Computed values

rev-vdW-DF2 run on SiH2I2/ScSi(010) (Sc/Si-terminated, axis convention c < a < b) (remark: an adsorbate has partly split; some starts fell apart, so it may be short-lived) finished: nearest-neighbour I_ads–Sc_surf distance = 2.84 angstrom, nearest-neighbour Si_ads–Sc_surf distance = 2.98 angstrom, nearest-neighbour H_ads–Sc_surf distance = 2.14 angstrom, largest I-Si bond length inside the adsorbate = 2.99 angstrom, length of the Si–H bond in the adsorbed state = 1.59 angstrom